First-principles data

At the G0W0+BSE level, KYHfTiO6 (F-43m) (at 8 GPa) shows a refractive index at 589 nm with excitons of 2.234.